First-principles data

r2SCAN+rVV10 predicts that InSb2S4Cl in C2/m has a size of the Cl NMR quadrupolar coupling C_Q of 13.9 MHz and a Cl NQR frequency ν_NQR (highest line) of 7.25 MHz.